ωB97M-V/SMD//B3LYP-D4 gives the aqueous cleavage of the Si-O bond of Si(OH)2-O in the ring Si(OH)2O(SiH2O)4 (a cluster model of SiO2) by HF with H3PO4 (extra explicit H2O: 3, etchant: 1 mol/L, preassociated, mechanism: associative) (remark: this method missed its lab check) a gas-phase electronic component of the free-energy barrier at 25 °C of -54.5 kJ mol⁻¹, a solvation contribution to the Gibbs free energy of activation (implicit solvent, 25 °C) of 32.8 kJ mol⁻¹, a ΔZPE‡ at 25 °C of 3.7 kJ mol⁻¹, a thermal enthalpy contribution to ΔG‡ at 25 °C of -2.0 kJ mol⁻¹ and a −TΔS‡ at 25 °C of 64.4 kJ mol⁻¹.